Computed values

[DFT (r2SCAN)] GaP (F-43m) with Si replacing 1.56% of the P atoms (3.9×10²⁰ cm⁻³), ordered array of charge-neutral dopants, undoped r2SCAN cell parameters, dopant point group -43m (remark: not checked against measurements): mean nearest-neighbor distance of Si = 2.357 Å, displacement of Si from the lattice site = 0.00 Å, mean nearest-neighbor distance of the replaced atom in the undoped host = 2.361 Å
[DFT (r2SCAN)] Si-doped InAlP2 (P4̅m2), 3.12% Si_P, 6.8×10²⁰ cm⁻³, ordered alloy, periodic array of neutral dopants, at the undoped r2SCAN lattice, site symmetry mm2 (remark: not checked against measurements): mean nearest-neighbor distance of Si = 2.513 Å, shortest nearest-neighbor distance of Si = 2.422 Å, longest nearest-neighbor distance of Si = 2.603 Å, displacement of Si from the lattice site = 0.09 Å, magnetic moment per dopant = 0.96 μB, mean nearest-neighbor distance of the replaced atom in the undoped host = 2.463 Å